Calculated properties

With RPA+rSE@PBEsol//r2SCAN+rVV10, we obtain for adsorbed MoOCl4 on CH3-terminated amorphous SiO2, with 4.1 CH3 per nm² bonded to surface Si (coverage 0.69 per nm², intact) (remark: not checked against measurements; one small patch, and a learned potential made the glass) an energy of adsorption, negative when adsorption is favorable of -0.56 eV.

With RPBE//rev-vdW-DF2, we obtain for CH3CH2NHCH3 adsorbed on the Ni(111) surface (remark: the same calculation in rev-vdW-DF2 missed its lab check) an E_ad (negative = bound) of -0.14 eV and a formation energy relative to CH4(g), NH3(g) and H2(g) of 2.76 eV.

With RPA@PBEsol//r2SCAN+rVV10, we obtain for N atom adsorbed on the clean Cu(111) surface (coverage 1.14 per nm²) an energy of adsorption, negative when adsorption is favorable of -3.18 eV.

With r2SCAN+rVV10, we obtain for 2,2,6,6-tetramethyl-3,5-heptanedione (enol) adsorbed on β-Si3N4(0001) with 6.0 F and 6.0 NH per nm² (coverage 0.67 per nm², intact) (remark: not checked against measurements) an energy of adsorption, negative when adsorption is favorable of -0.77 eV.

With rev-vdW-DF2, we obtain for MgCp2 adsorbed on θ-TaN(0001), with a full layer of NH in the places of the next N (coverage 1.12 per nm², intact) (remark: not checked against measurements; an idealized termination) an energy of adsorption, negative when adsorption is favorable of -0.48 eV.

Calculations on SiF3 adsorbed on hydroxylated α-Al2O3(0001), with 15.3 bridging OH per nm² (coverage 0.73 per nm², intact) with RPBE-D3//r2SCAN+rVV10 (remark: not checked against measurements) yield an energy of adsorption, negative when adsorption is favorable of -0.76 eV.

With r2SCAN+rVV10//rev-vdW-DF2, we obtain for CH3 adsorbed on the Mo(110) surface (remark: the same calculation in rev-vdW-DF2 missed its lab check) an E_ad (negative = bound) of -2.65 eV and a formation energy w.r.t. CH4(g) + H2(g) of -0.30 eV.

Calculations on O2 on chlorinated monoclinic HfO2(-111) with 2.3 terminal and 6.9 bridging Cl per nm² (coverage 0.76 per nm², intact) with rev-vdW-DF2//r2SCAN+rVV10 (remark: not checked against measurements) yield an energy of adsorption, negative when adsorption is favorable of -0.10 eV.

Calculations on dicobalt hexacarbonyl tert-butylacetylene adsorbed on bare Ge(100), with buckled dimers (p(2×2)) (coverage 0.78 per nm², intact) with RPBE-D3//r2SCAN+rVV10 (remark: the same calculation in r2SCAN+rVV10 missed its lab check; partly dissociated, with a bond stretched by over 18%) yield an energy of adsorption, negative when adsorption is favorable of -1.10 eV.

With r2SCAN+rVV10//rev-vdW-DF2, we obtain for WOCl adsorbed on W(110) (remark: the same calculation in rev-vdW-DF2 missed its lab check) an E_ad (negative = bound) of -6.76 eV and a formation energy taking W(s), HCl(g), H2O(g) and H2(g) as the reference states of -2.71 eV.

With r2SCAN+rVV10, we obtain for SiMe3(NMe2) adsorbed on TiN(111), with a full layer of NH in the places of the next N (coverage 1.08 per nm², intact) (remark: not checked against measurements; an idealized termination) an energy of adsorption, negative when adsorption is favorable of -0.66 eV.

With ωB97M-V//r2SCAN+rVV10, we obtain for W(CO)6 bound to hydroxylated bixbyite-phase Y2O3(111), areal density of bridging OH 3.1/nm² (coverage 0.52 per nm², intact) (remark: not checked against measurements) an energy of adsorption, negative when adsorption is favorable of -1.45 eV.

Calculations on HI(ads) on CoAl(110) with Al/Co termination with r2SCAN+rVV10//rev-vdW-DF2 (remark: the same calculation in rev-vdW-DF2 missed its lab check; the slab's lower magnetic state isn't used) yield an E_ad (negative = bound) of -0.77 eV.

Calculations on H2O on the hydroxylated (0001) surface of hexagonal La2O3 carrying 10.0 OH groups per nm² (coverage 0.83 per nm², intact) with RPA@PBEsol//r2SCAN+rVV10 (remark: not checked against measurements; one of several forms of this termination; the surface is metastable, as it has a lower form) yield an energy of adsorption, negative when adsorption is favorable of -0.74 eV.

With RPA+rSE@PBEsol//r2SCAN+rVV10, we obtain for SiCl4 on unpassivated Si(111) (2×2) with adatoms and rest atoms (coverage 0.65 per nm², intact) (remark: not checked against measurements; at best metastable, as a reacted form is lower in r2SCAN+rVV10) an energy of adsorption, negative when adsorption is favorable of -0.45 eV.

With r2SCAN+rVV10//rev-vdW-DF2, we obtain for Ru(acac)3 adsorbed on Ru(0001) precovered with 5.7 NH per nm² (1.59 nm² cell, acac: acetylacetonate) (remark: the same calculation in rev-vdW-DF2 missed its lab check on clean surfaces) an E_ad (negative = bound) of -2.29 eV and an E_ads − E_ads(clean surface), positive if weaker of 1.51 eV.